Computed values

Al2S3 (aluminum sulfide) (Cmc2_1) | HSE06+D3(BJ) | formation energy: -1.33 eV per atom; vs measured: Al2S3 (P61): formation enthalpy -172.9 kcal/mol (298 K, combustion microbomb calorimetry)
Sr4Au2O (I4/mmm) | HSE06 (remark: doubtful: it includes the strain energy of another functional's geometry) | formation energy: -1.16 eV per atom
MnPd3PtZn3 (Pmmm) | PET-OMat-S (machine-learned potential) | formation energy: -0.51 eV per atom
MgZr3Ir2NiAlGa (Pm) | SevenNet-0 (machine-learned potential) | formation energy: -0.70 eV per atom
ScHfN2 (P4/mmm) | HSE06 (remark: doubtful: it includes the strain energy of another functional's geometry) | formation energy: -2.00 eV per atom
Zr3Sn (Pm-3m) | PBEsol | formation energy: -0.43 eV per atom
Au8InSn2 (C2/m) | vdW-DF (remark: doubtful: it includes the strain energy of another functional's geometry) | formation energy: 0.11 eV per atom
Cu2SiSeTe2 (Cmc2_1) | PBEsol | formation energy: -0.10 eV per atom
BaCaGe (Pnma) | PET-OMAD-S (machine-learned potential) | formation energy: -0.61 eV per atom
LaAuInGa2 (Imm2) | PET-OMat-S (machine-learned potential) | formation energy: -0.60 eV per atom
Li2PbMnCl6 (R-3) | HSE06 | formation energy: -1.62 eV per atom
Hf8B5C3 (I4/mmm) | PBEsol | formation energy: -0.64 eV per atom